DFT results

- SrPb4Se4S (Immm): PBEsol mean atomic volume 28.2 Å3/atom
- Sn2Si3Ge3 (Pm): LDA mean atomic volume 23.5 Å3/atom
- YScO4 (Cm): vdW-DF-C09 mean atomic volume 11.6 Å3/atom
- TiSnTe2Se2 (C2): r2SCAN mean atomic volume 34.5 Å3/atom
- BaNiPF (P4/nmm), (001) biaxial strain, ε = -1.6%: r2SCAN+SOC mean atomic volume 18.4 Å3/atom
- Ti6InGe (P-6m2): MS2 mean atomic volume 16.8 Å3/atom
- Mo2CrMn3 (R-3m), (0001) biaxial strain, ε = +0.5%: MS-PBEl mean atomic volume 12.3 Å3/atom
- CaMg2Ag2 (I4/mmm), (100) biaxial strain, ε = +2%: HSE06 mean atomic volume 23.9 Å3/atom